First-principles data

At the HSE06 level, N substituting for O in theta-alumina (C2/m) (charge +2, spin 1/2, on the O site with 3 Al at a mean 1.83 Å, about C1 symmetry, nucleus: Al with 5 O at 1.85 to 2.01 Å and 1 N at 2.08 Å, 2.08 Å from the atom with the most spin) (remark: the isotropic part lacks core polarization) shows a principal ²⁷Al hyperfine value (smallest in size) of -11.5 MHz, a principal ²⁷Al hyperfine value (middle in size) of -15.1 MHz and a principal ²⁷Al hyperfine value (largest in size) of -15.5 MHz.
At the HSE06 level, Ge on N's site in wurtzite AlN (P63mc) (charge +2, spin 3/2, about C3v symmetry, nucleus: Al with 4 N at 1.86 to 1.90 Å, 4.9 Å from the atom with the most spin, mean of 6 alike) (remark: the isotropic part lacks core polarization) shows a principal ²⁷Al hyperfine value (smallest in size) of 1.92 MHz, a principal ²⁷Al hyperfine value (middle in size) of 1.98 MHz and a principal ²⁷Al hyperfine value (largest in size) of 3.72 MHz.